Calculated properties

formula  case  method  remark  result
amorphous InGaZnO4 quenched at 3 K/ps  Zn atom (bonded to 4 O at 1.94 to 1.99 Å), melt-quench model no. 1, without defects  HSE06 on r2SCAN geometries  such values missed their lab check; a learned potential made the glass  ⁶⁷Zn quadrupole coupling C_Q (eQV_zz/h) -21.1 MHz
(101) surface of α-cristobalite SiO2 at a coverage of 4.9 NH2 nm⁻²  reaction NH2* + aniline → NHPh* + NH3, surface cell area 1.63 nm²  optB88-vdW//r2SCAN+rVV10  r2SCAN+rVV10 missed its lab check on barriers; the slab has a lower form; the surface is metastable, as it has a lower form  ΔE‡ (from the adsorbed state) 1.53 eV; TS energy relative to separated reactants 0.71 eV